r²SCAN predicts that LiS2W (space group P21/m, #11) has a ρ of 6.89 g cm⁻³, an energy above the convex hull of competing phases of 105 meV per atom, an E_coh per atom of 4.84 eV/atom and a density of states at the Fermi level of 0.16 per eV per atom. LAK predicts that Li5Mg2P3 (space group P-3m1, #164) has a magnetization M of 0.00 μ_B/atom. r²SCAN gives LiUOsO6 (space group P312) a magnetization M of 0.00 μ_B/atom. r²SCAN predicts that Co7Ni (space group P4/nmm) has a maximum local magnetic moment of 2.00 μB, a J_s of 1.84 T, a magnitude of the spin polarization at the Fermi level of 62 % and a FM stabilisation energy against the most favourable competing order of 8 meV per magnetic atom. a learned potential, harmonic, on a structure that the potential relaxed and DFT didn't predicts that BaBiS2Te (space group Pm, #6) has a lowest Γ-point optical phonon frequency from a machine-learned potential (negative if imaginary) of 20 cm^-1, an ω_max(Γ) (MLIP, no LO-TO splitting) of 436 cm^-1, a MLIP-predicted frequency of the softest cell-doubling mode (negative for an unstable mode) of 10 cm^-1, a most negative phonon frequency (MLIP, 0 if no imaginary modes) of 0 cm^-1, a maximum phonon frequency (machine-learning potential) of 442 cm^-1 and an average phonon frequency from a machine-learning interatomic potential of 134 cm^-1. r²SCAN predicts that Gd3P4Pd2 (space group R-3m, #166) has a mean atomic volume of 20.4 Å^3/atom. r²SCAN predicts that F6K2Mn (space group P-3m1, #164) has a ρ of 3.29 g cm⁻³, an energy above the convex hull of competing phases of -62 meV per atom and an E_coh per atom of 4.14 eV/atom. In experiments on it, the density is 3.125 g/cm³ (trigonal, K2GeF6 type, X-ray diffraction). HSE gives AgAsSSe (space group Pc, #7) a computed minimum vertical gap between the valence and conduction bands of 0.88 eV. r²SCAN gives LaNa3O3 (space group P-31m, #162) a mean atomic volume of 15.7 Å^3/atom. GGA-PBE predicts that Ba3Gd2Lu2O9 (space group R3, #146) has a maximum local magnetic moment of 6.77 μB, a J_s of 0.00 T and a FM stabilisation energy against the most favourable competing order of -2 meV per magnetic atom. r2SCAN+U predicts that O3ThV (space group Pnma, #62) has a largest altermagnetic splitting between spin-up and spin-down bands of 0.08 eV, an average altermagnetic spin splitting of 0.007 eV and a stabilization energy of the best altermagnetic state over the best non-altermagnetic state of 4.1 meV per magnetic atom. r²SCAN predicts that F6PbPd (space group R-3, #148) has a ρ of 6.85 g cm⁻³, an energy above the convex hull of competing phases of -44 meV per atom and an E_coh per atom of 3.47 eV/atom.